Simulation summary

double perovskite SFMO(100) surface [I4/m, no. 87], 8.3 Å thin film by r2SCAN (remark: doubtful) → electronic density of states near the Fermi level (within about 0.2 eV) 0.133 states/eV per atom, spin polarisation of the electronic states near the Fermi level -100 %, largest on-site spin moment 3.640 μ_B
U2Ni2In [P4/mbm] by HSE06 (remark: doubtful: it includes the strain energy of another functional's geometry) → ΔH<sub>f</sub> -0.39 eV per atom
trigonal Zr<sub>3</sub>YC<sub>2</sub>S<sub>2</sub> [P3m1, no. 156] by r2SCAN → atomic volume 16.3 A^3/atom
monoclinic Sn<sub>4</sub>RhCo<sub>5</sub>Sc<sub>4</sub> [Pm, no. 6] by PET-OMat-S (machine-learned potential) → compression modulus 120 GPa
B2 RuAl [Pm-3m], W substituting for Al, 1 in 16 by optB88-vdW (remark: doubtful: it includes the strain energy of another functional's geometry) → energy of substitution 0.25 eV
monoclinic Ca<sub>2</sub>N<sub>2</sub>I(010) surface [C2/c, no. 15], 4.1 Å thin film by LDA (remark: doubtful: it includes the strain energy of another functional's geometry) → surface energy σ 0.77 J m⁻²
hexagonal Pd<sub>6</sub>Sb<sub>2</sub>P(10-10) surface [P-62m, no. 189], 12.0 Å thin film by r²SCAN+SOC → electronic density of states near the Fermi level (within about 0.2 eV) 0.439 states/eV per atom
cubic Mo<sub>2</sub>Hf [Fd-3m, no. 227], neutral Hf vacancy defect, 24-atom supercell by PBEsol → electronic density of states near the Fermi level (within about 0.4 eV) 0.789 states/eV per atom
tetragonal Au<sub>6</sub>Mg<sub>4</sub>CaBa [I4/mmm, no. 139] by PET-OMat-S (machine-learned potential) → ΔH<sub>f</sub> -0.59 eV per atom
hexagonal SnIrZr [P-62c, no. 190], substitutional In on the Sn site, site fraction 1/12 by r2SCAN → energy of substitution 0.25 eV
tetragonal SnZnAu2Sr [I-4m2], Al_Zn center, substituted fraction x = 1/5 by r²SCAN+rVV10 (remark: doubtful: it includes the strain energy of another functional's geometry) → energy of substitution -0.30 eV
orthorhombic CuPS [Pnma, no. 62], substitutional C on the P site, site fraction 1/8 by PET-OMat-S (machine-learned potential) → energy of substitution 2.18 eV